{"compound": "rhombohedral CaMnO2 (calcium manganese oxide)", "space_group": "R-3m", "method": "r²SCAN+U", "mean local plus induced spin moment per Mn atom [Bohr magnetons]": 5}
{"compound": "TlIrTeO6", "space_group": "Imma", "method": "r2SCAN meta-GGA", "remark": "With all its spins parallel, the crystal lies 49 meV per spin above this order in r2SCAN, which is far more than in the model. So its spins don't follow the model, and none of these values can be relied on", "mean local plus induced spin moment per Ir atom [Bohr magnetons]": 1.61}